Computed values

crystal  symmetry  system  method  result
rhombohedral Mn2SSe  R-3m  no spin  RPBE  electronic density of states near the Fermi level (within about 0.4 eV) 1.260 states/eV per atom
PbSrHfZrO6  F-43m  on the lattice of BaSrHfZrO6  DFT (LDA)  calculated band gap 2.99 eV